Simulation summary

1. amorphous In-Ga-Zn-O (In:Ga:Zn = 2:1:1), O atom (neighbours Ga at 1.83 Å (which has 4 O), In at 2.10 Å (2 O), In at 2.12 Å (6 O); 3.21 Å from the defect) at an O vacancy holding one H (charge 0; as H on metal; the missing O was bonded to 1 In, 1 Ga and 1 Zn; nearest metals Ga at 1.7 Å, Zn at 1.9 Å, In at 2.5 Å, In at 3.7 Å and In at 3.9 Å): r²SCAN (remark: a learned potential made the glass; it may ionize in a larger cell; this form is never the stable one in HSE06) local s spin magnetization inside the PAW sphere 0.006 electrons, atomic p spin population (PAW sphere) 0.038 electrons
2. hexagonal La2O3, clean (0001) surface, ordered monolayer of the sulfonic acid C18H38O3S (R-SO3H → RSO3* + H*, R = octadecyl, H* on a surface anion), 2.99 molecules per nm², 2 per cell: rev-vdW-DF2 (remark: includes a rearrangement of the surface) number of gauche defects in the chains 0 per cell, mean number of adsorbate–substrate bonds 4.5 per molecule, mean O_ads–La_surf bond length 2.85 Å
3. wurtzite ZnO [P63mc], interstitial Pt, in the lowest form on its migration path: HSE06 (remark: a rival form or path lies close; not checked against measurements) relaxation volume in charge state +1 with the Fermi level at the valence band maximum 22.8 Å3, trace of the relaxation volume tensor for q = +1, EF at the CBM 25.4 Å3
4. hydrogen ingress at the (10-11) face of ruthenium, the most weakly bound atom of an adsorbed layer of 10.6 H atoms/nm² (7 per cell), with the others left on the surface, from its most stable site up to 2.15 Å deep to that 2.15 to 4.3 Å deep, no tunneling: RPBE + harmonic transition-state theory on rescaled rev-vdW-DF2 geometries and vibrations (remark: not checked against measurements) log₁₀ k (T = 200 °C, k in s⁻¹) 5.4, log₁₀ k (T = 300 °C, k in s⁻¹) 6.7, log₁₀ k (T = 400 °C, k in s⁻¹) 7.7
5. amorphous In-Ga-Zn-O (In:Ga:Zn = 3:2:1), In atom (bonded to 6 O; 3.73 Å from the defect) at an O vacancy holding one H (charge +1; as H on metal; the missing O was bonded to 1 In, 1 Ga and 1 Zn; nearest metals Ga at 1.8 Å, Zn at 1.9 Å, In at 2.3 Å, Ga at 3.2 Å and Ga at 3.5 Å): r²SCAN (remark: such values missed their lab check, which had only other elements; a learned potential made the glass) ¹¹⁵In quadrupolar coupling constant C_Q 271 MHz, asymmetry parameter η of the electric field gradient tensor 0.88
6. ordered Hf0.5Zr0.5O2 [#7], Al substitutional on Hf (Al_Hf), net spin 1 μB at charge 0 and 0 μB at charge -1: DD-r²SCAN (remark: the same atoms are lower as another defect) (0/-1) charge transition level above the VBM 1.48 eV, (0/-1) charge transition level below the CBM 4.85 eV
7. Ga2O3 in the amorphous state, Ga atom (bonded to 5 O; 2.85 Å from the defect) at interstitial H (charge -1; as a hydroxyl; nearest metals Ga at 2.4 Å, Ga at 2.4 Å, Ga at 2.6 Å, Ga at 2.6 Å and Ga at 2.6 Å): LAK on r²SCAN geometries (remark: such values missed their lab check; a learned potential made the glass; metals trap two of the electrons; includes a lasting rearrangement of the glass; the sign means little, as η is near 1) ⁷¹Ga C_Q 8.4 MHz
8. 4H-carborundum [#186], C–N defect pair (C_i–N_i), in its lowest form at each charge: r²SCAN (remark: not checked against measurements) lowest principal elastic dipole moment at charge +1 and EF = Ev (positive sign: defect expands the lattice) 5.4 eV, intermediate principal component of the defect elastic dipole in charge state +1, Fermi energy at the valence-band maximum, positive for a defect that expands the host 13.6 eV, elastic dipole tensor, max. principal value (q = +1, EF at VBM, > 0 for expansion) 61.8 eV
9. gas-phase dissociative ionization e⁻ + Pt(MeCp)Me2(NH2) → Pt(MeCp)Me2 + NH2⁺ + 2 e⁻: r²SCAN-D4//ωB97X-D3(BJ) (remark: not checked against measurements) 0 K thermochemical limit for the reaction 13.13 eV
10. Ni(CH2CHCH2)2* → Ni(CH2CHCH2)(CH2CHCH)* + H* on the Ni-terminated δ-Ni2Si(100) surface (b < a < c setting) with 5.7 Cl/nm² preadsorbed, 1.05 nm² cell: r²SCAN+rVV10//rev-vdW-DF2 (remark: the same calculation in rev-vdW-DF2 missed its lab check on clean surfaces' barriers) activation energy from the adsorbed reactant 1.06 eV, transition-state energy relative to the gas-phase reactant -0.96 eV
11. diffusion of the Si vacancy along the (112)[1-10] symmetric tilt grain boundary in C11b MoSi2: PBEsol (remark: not checked against measurements) diffusion barrier along [1-10] 1.19 eV, diffusion barrier along [11-1] 1.17 eV, migration barrier along the easiest direction, referenced to bulk 0.58 eV, migration barrier in the easiest direction minus the bulk's, plus the segregation energy -0.96 eV
12. rutile germanium(IV) oxide [#136], Au substitutional on Ge (Au_Ge), charge 0, spin 1/2, about C2h symmetry, nucleus: O with 3 Ge at 1.87 to 1.90 Å, 4.47 Å from the atom with the most spin, mean of 4 alike: HSE06 isotropic ¹⁷O HFCC -2.74 MHz, ¹⁷O dipolar hyperfine coupling T (A∥ = a_iso + 2T) -1.59 MHz, ¹⁷O CQ 8.06 MHz, ηQ 0.15, net spin within the atom's Voronoi cell 0.008 electrons, PAW-sphere p spin population of the atom 0.007 electrons
13. GeSe2 in the amorphous state, reaction Se-Se + HBr → Se-Br + H-Se of one molecule with one Se-Se bond, at one 2.35 Å bond picked as typical, with the attacked Se bonded to 1 Se and 1 Ge, and the leaving Se to 1 Se and 1 Ge at an angle of 91° to the bond: transition-state theory on r²SCAN+rVV10 (remark: not checked against measurements; a learned potential made the glass; no tunnelling or back reaction) log10(A/s⁻¹) at 25 °C (ZPE term included in A) 12.0, log₁₀ k (k in s⁻¹, from the reactant complex, 400 °C) 2.6, log10(A/s⁻¹) at 400 °C (ZPE term included in A) 12.2, log₁₀ k (k in s⁻¹, from the reactant complex, 900 °C) 6.7, log10(A/s⁻¹) at 900 °C (ZPE term included in A) 12.2
14. boron nitride, B knock-on, hexagonal BN structure, bonded to 3 N, 192-atom cell at 0 K, at r2SCAN+rVV10's lattice, kicked along [0.82 0.18 -1 0.92], 69° from pointing at a bonded neighbour, on a line that passes 0.7 Å from the B atom 4.3 Å ahead, one trajectory after a recoil of 35.7 eV: r²SCAN molecular dynamics PKA displacement at t = 2.23 fs 0.55 Å, PKA displacement at t = 3.13 fs 0.77 Å, PKA displacement at t = 4.53 fs 1.09 Å, PKA displacement at t = 7.01 fs 1.61 Å, PKA displacement at t = 10.33 fs 2.25 Å, PKA displacement at t = 15.37 fs 3.08 Å
15. Zr2Al2O7 in the amorphous state, reaction Zr-O + H2 → Zr-H + H-O of one molecule with one Zr-O bond, at one 2 Å bond picked for a low product, with the attacked Zr bonded to 6 O, and the leaving O to 3 Zr at angles of 103° and 126° to the bond: r²SCAN on r²SCAN+rVV10 geometries (remark: barely checked against measurements; a learned potential made the glass; other bonds change too; probably about 0.2 eV too low, to judge by coupled cluster on molecules; the search is unsure in glasses with a metal; includes the molecule's move from another atom, where it may react more easily; the attacked bond doesn't fully break) transition-state energy above the molecule's lowest state beside the bond 0.60 eV
16. the reaction Ir(CH2CHCH2)3* → Ir(CH2CHCH2)2(CH2CCH2)* + H* on Ir(111) precovered with 5.0 O per nm², 1.61 nm² cell: rev-vdW-DF2 breaking C-H bond distance at the TS 1.70 Å, magnitude of the TS imaginary frequency with the slab atoms held fixed 258 cm⁻¹, net atomic Bader charges summed over the adsorbate in the transition state 0.27 e, ZPVE correction to the forward barrier height -0.13 eV
17. NH2/NH-terminated β-Si3N4(0001) (6.0 NH2 nm⁻², 6.0 NH nm⁻²), band of the wag of NH2 bonded to Hf and Si (mixed with the rock of NH2 bonded to Si; the 3rd highest in wavenumber of 4 such; one mode per cell) at the reacting site after the step N-H* + HfBr4 → N-HfBr3* + HBr, 1.5 nm² cell: r²SCAN+rVV10 (remark: the product may have lower forms) participation of the named motion in the band 44 %
18. amorphous In-Ga mixed oxide with a molar In-to-Ga ratio of 3:1, In atom (bonded to 5 O and 1 H; to 6 O without the defect; 2.32 Å from the defect) at an O vacancy holding one H (charge +1; as H on metal; the missing O was bonded to 3 In and 1 Ga; nearest metals Ga at 1.8 Å, In at 2.2 Å, In at 2.3 Å, In at 2.8 Å and Ga at 3.4 Å): LAK on r²SCAN geometries (remark: such values missed their lab check, which had only other elements; a learned potential made the glass) ¹¹⁵In quadrupolar coupling constant C_Q 182 MHz
19. elemental silicon, Pt–Si defect pair (Pt_Si–Si_i), net spin 1 μB at charge +1 and 0 μB at charge 0: DD-r²SCAN (remark: it has rearranged away from the named sites; from an extrapolated curve; such barriers missed their lab check, and real ones can be far lower) ΔEb for hole capture, q = 0 (classical, from potential energy curves along the configuration coordinate) 0.00 eV, Marcus barrier for valence-band hole capture by the 0 charge state 0.01 eV
20. amorphous In-Ga mixed oxide with a molar In-to-Ga ratio of 1:5, O atom (bonded to 2 In and 2 Ga; 4.00 Å from the defect) at an O vacancy with two H 4.2 and 7.2 Å away (charge +2; as one H on metal and a hydroxyl; the missing O was bonded to 3 Ga; the metals nearest to the vacant site are Ga at 1.9 Å, Ga at 2.2 Å, Ga at 2.3 Å, Ga at 3.0 Å and Ga at 3.0 Å): r²SCAN (remark: such values missed their lab check; a learned potential made the glass) ¹⁷O C_Q -2.22 MHz, asymmetry parameter η of the electric field gradient tensor 0.67
21. a bilayer of α-In2Se3-type Al2Te3 (fourfold side up) on α-In2Se3-type Al2Te3 (fourfold side down) sliding from AbBcA BaCcB to AbBcA CbAaC stacking, sites lettered from the bottom, anions in capitals: LDA (remark: the same calculation in r2SCAN+rVV10 missed its lab check) width of a shear domain wall in the Frenkel–Kontorova model 3.74 nm
22. polar orthorhombic Hf0.75Zr0.25O2 (space group 29) with cation-site Sc at 12.5% and compensating O vacancies on 3.12% of the O sublattice, stress-free, one quasi-random Hf21Zr7Sc4O62 cell, single domain, axis 1 the long one and 3 along the polarization as counted from fluorite: LDA (remark: not checked against measurements; the polar phase is strongly distorted) d31 2.9 pm/V, d32 -3.3 pm/V, d15 6.7 pm/V, d24 14.5 pm/V
23. ZrN (100) surface, no adsorbates, etch step *Zr + *NH2 + HCl(g) → *Zr-Cl + NH3(g) (HCl turning NH2 into NH3; once the site has reacted with 2 HCl), 1.36 nm² cell: r²SCAN+rVV10 (remark: the saddle covers only a later part of the step) zero-point energy correction to the activation barrier, relative to the adsorbed state 0.03 eV, zero-point vibrational energy correction to the TS energy, with separated reactants as the zero of energy 0.02 eV
24. bare Mo(110), C atom (bonded to H and 2 C, and to 2 Mo of the surface; C-C 1.52 Å, C-surface Mo 2.36 to 2.41 Å) of intact adsorbed CoCp2, coverage 0.89 per nm²: r²SCAN+rVV10 (remark: partly dissociated, with a bond stretched by over 18%) C-H bond distance 1.12 Å, height above the topmost non-hydrogen atom of the adsorbate-free surface 1.8 Å
25. O vacancy with added H and OH near the interface of SiO2 on Si(001) (model 2), 0.8 Å into the Si from interface 1: HISS (remark: one site in one model; a lower structure may be missing; not checked against measurements) energy of the passivation reaction with H2 and O2 molecules as atom reservoirs, Fermi level at the mid-gap of Si, exothermic < 0 -3.65 eV, passivation reaction energy (negative if exothermic) from H2O (Fermi level at mid-gap of Si) -0.89 eV
26. the gas-phase protolysis Rh(EtCp)(chd) + PH3 → Rh(PH2)(chd) + EtCpH, EtCpH: 1-ethylcyclopentadiene, chd: 1,3-cyclohexadiene: ωB97X-D3(BJ) d(Rh–P) of the new bond in the first product 2.25 Å, Mayer's bond order for the new rhodium-phosphorus bond in the first-listed product 1.09, charge on Rh in the first product from Hirshfeld population analysis 0.24 e, length of the new hydrogen–carbon bond in the second reaction product 1.11 Å, Mayer bond index for the H-C bond formed in the second product 0.92
27. monoclinic HfO2 [P21/c], Ca on Hf's site next to N on O's site, charge +1, spin 1, on the O site with 3 Hf at a mean 2.08 Å, about C1 symmetry, nucleus: O with 3 Hf at 2.07 to 2.12 Å, 2.55 Å from the atom with the most spin: HSE06 PAW-sphere p spin population of the atom 0.050 electrons
28. amorphous In-Ga mixed oxide with a molar In-to-Ga ratio of 1:2, Ga atom (neighbours O at 1.84, 1.95, 1.99 and 2.02 Å; H at 1.71 Å; nearest metal Ga at 2.97 Å; 1.71 Å from the defect) at an O vacancy holding one H (charge +1; as H on metal; the missing O was bonded to 3 In and 1 Ga; nearest metals Ga at 1.9 Å, In at 2.1 Å, In at 2.3 Å, In at 2.7 Å and In at 3.6 Å): LAK ΔSCF on r²SCAN geometries (remark: not checked against measurements; a learned potential made the glass; without the cell's charged background, about 0.2 eV higher per unit of positive charge) core-electron binding energy shift ΔCEBE of Ga 2p from the Ga mean in the defect-free film 0.46 eV
29. dissociation of adsorbed RuO4 into RuO3* and O* on the Ru/Si-terminated (110) surface of CsCl-type RuSi at an extra Si precoverage of 14.4 nm⁻², 0.97 nm² cell: r²SCAN+rVV10//rev-vdW-DF2 (remark: the same calculation in rev-vdW-DF2 missed its lab check on clean surfaces' barriers; the surface itself rearranges; the barrier may be far too high, as the top wasn't joined to the reactant; no saddle, as the path falls straight to the products; further bonds break past the saddle) maximum energy along the proposed reaction path, relative to the gas-phase reactant -8.66 eV
30. reaction SiH3Cl* → SiH2Cl* + H* on Si-terminated PtSi(011) (axes b < a < c) precovered with 4.4 PF3 per nm², 1.58 nm² cell: harmonic transition-state theory on r²SCAN+rVV10//rev-vdW-DF2 (remark: the same calculation in rev-vdW-DF2 missed its lab check on clean surfaces' barriers; the layer has a lower arrangement that the search missed; counts from the reactant's rearranged layer; the search may have missed a lower arrangement of the layer; any barrier to entering the layer is left out) log10 of the reactive sticking probability at 300 °C, assuming no blocking by the layer -1.1
31. lone cobalt adatom on a pseudomorphic Cu monolayer film on Rh(111): transition-state theory on PBEsol (remark: not checked against measurements; the added element's arrangement is assumed; the prefactor is assumed, and may be tenfold off) exchange rate per path with a surface atom at 25 °C 1.4e+09 s⁻¹, exchange rate per path with a surface atom at 100 °C 6.6e+09 s⁻¹, exchange rate per path with a surface atom at 250 °C 3.8e+10 s⁻¹, exchange rate per path with a surface atom at 400 °C 9.8e+10 s⁻¹
32. amorphous In-Ga-Zn oxide (In:Ga:Zn = 2:1:2), Zn atom (bonded to 4 O; 3.76 Å from the defect) at an O vacancy holding one H (charge +1; as H on metal; the missing O was bonded to 1 In and 3 Zn; nearest metals Zn at 1.9 Å, Zn at 2.3 Å, Zn at 2.5 Å, In at 2.8 Å and Zn at 3.8 Å): LAK on r²SCAN geometries (remark: such values missed their lab check; a learned potential made the glass; the sign means little, as η is near 1) ⁶⁷Zn NMR quadrupolar coupling parameter C_Q 21.8 MHz